Simulation summary

Crystal & Case & Functional & Remark & log10 of the site-normalised net rate (s⁻¹) at 150 °C, parallel reactions not considered & log10 of the site-normalised net rate (s⁻¹) at 250 °C, parallel reactions not considered & log10 of the site-normalised net rate (s⁻¹) at 350 °C, parallel reactions not considered \\
\hline
amorphous Al2O3 with 7.2 OH per nm² & reaction O-H* + MoCp2H2 → O-MoH2(C5H5)* + CpH (MoCp2H2 = bis(cyclopentadienyl)dihydridomolybdenum) at a full inhibitor layer of (dimethylamino)trimethylsilane (bound by SiMe3(NMe2) + H* → SiC3H9* + C2H7N; 2.7 per nm²), less one molecule per cell,, 1.11 nm² cell, gas at 10 Pa & transition-state theory on optB88-vdW//r2SCAN+rVV10 & not checked against measurements; one patch of a glass that a learned potential made; the slab has a lower form; with estimated vibrations & -12.9 & -10.6 & -9.0 \\
clean TiN(100) & reaction [C6H5N]H* + Ru(EtCp)(dmpd) → [C6H5N]Ru(EtCp)* + Hdmpd (Ru(EtCp)(dmpd) = (2,4-dimethylpentadienyl)(ethylcyclopentadienyl)ruthenium) at a full inhibitor layer of aniline (bound by aniline → C6H6N* + ½ H2; 4.5 per nm²), less one molecule per cell,, 1.78 nm² cell, gas at 10 Pa & transition-state theory on r2SCAN+rVV10 & not checked against measurements; from a constrained structure, not a true saddle; its electronic state is in doubt; the final products' energy is unknown; with estimated vibrations & -50.8 & -41.4 & -35.0 \\
amorphous HfO2 with 6.7 OH per nm² & reaction O-H* + Hf(OtBu)4 → O-Hf(OtBu)3* + tBuOH (Hf(OtBu)4 = tetrakis(tert-butoxo)hafnium) at a full inhibitor layer of ethanol (bound by EtOH + OH* → C2H5O* + H2O; 5.9 per nm²), 1.19 nm² cell, gas at 10 Pa & transition-state theory on r2SCAN+rVV10 & not checked against measurements; a lower path may exist; crowded by its periodic images; from a constrained structure, not a true saddle; one patch of a glass that a learned potential made; the final products' energy is unknown; with estimated vibrations & -61.0 & -50.9 & -44.1 \\
amorphous SiO$_2$ with 4.1×10¹⁴ OH/cm² & reaction O-H* + RuO4 → O-RuO3(OH)* at a full inhibitor layer of (dimethylamino)trimethylsilane (bound by SiMe3(NMe2) + H* → SiC3H9* + C2H7N; 2.8 per nm²), 1.45 nm² cell, gas at 10 Pa & transition-state theory on optB88-vdW//r2SCAN+rVV10 & not checked against measurements; one patch of a glass that a learned potential made; the product can fall back, so it assumes a further step that takes 1 s; the slab has a lower form; with estimated vibrations & -28.3 & -25.2 & -23.1 \\
bare Ru(0001) surface & reaction TiCl4 → TiCl3* + Cl* at a full inhibitor layer of (dimethylamino)trimethylsilane (bound by SiMe3(NMe2) → SiC5H14N* + ½ H2; 1.9 per nm²), less one molecule per cell,, 1.57 nm² cell, gas at 10 Pa & transition-state theory on rev-vdW-DF2//r2SCAN+rVV10 & not checked against measurements; an unconfirmed saddle; the product can fall back, so it assumes a further step that takes 1 s; with estimated vibrations & -5.1 & -3.9 & -3.1 \\
amorphous Si$_3$N$_4$ surface with 4.3 NH$_2$ nm⁻² and 4.3 NH nm⁻² & reaction N-H* + Ru(tmm)(CO)3 → N-Ru(CO)3(tmm·H)* (Ru(tmm)(CO)3 = tricarbonyl(trimethylenemethane)ruthenium) at a full inhibitor layer of butanoic acid (bound by nPrCOOH + NH2* → C4H7O2* + NH3; 4.3 per nm²), 1.16 nm² cell, gas at 10 Pa & transition-state theory on ωB97M-V//r2SCAN+rVV10 & not checked against measurements; from a constrained structure, not a true saddle; its edge-sharing tetrahedra may be unusually reactive; one patch of a glass that a learned potential made; the product can fall back, so it assumes a further step that takes 1 s; the slab has a lower form; the true top may be higher; with estimated vibrations & -31.3 & -27.9 & -25.6 \\
bare W(110) surface & reaction HfCp(OMe)3 → Hf(C5H5)(OMe)2* + OMe* (HfCp(OMe)3 = (cyclopentadienyl)trimethoxohafnium) at a full inhibitor layer of (dimethylamino)trimethylsilane (bound by SiMe3(NMe2) → SiC5H14N* + ½ H2; 2.0 per nm²), 1.48 nm² cell, gas at 10 Pa & transition-state theory on optB88-vdW//r2SCAN+rVV10 & not checked against measurements; a product has no bond to the surface, and might desorb; from a constrained structure, not a true saddle; its electronic state is in doubt; the inhibitors move aside, over an unknown barrier; the product can fall back, so it assumes a further step that takes 1 s; with estimated vibrations & -26.0 & -24.7 & -23.7 \\
bare Cu(111) surface & reaction [C5H7O2]* + Hf(NEtMe)4 → NEtMe* + [C5H7O2]Hf(NEtMe)3* (Hf(NEtMe)4 = tetrakis(ethylmethylamido)hafnium) at a full inhibitor layer of acetylacetone (enol) (bound by Hacac → C5H7O2* + ½ H2; 2.7 per nm²), less one molecule per cell,, 1.48 nm² cell, gas at 10 Pa & transition-state theory on rev-vdW-DF2//r2SCAN+rVV10 & not checked against measurements; a product has no bond to the surface, and might desorb; from a constrained structure, not a true saddle; the product can fall back, so it assumes a further step that takes 1 s; with estimated vibrations & 4.1 & 1.2 & -1.7 \\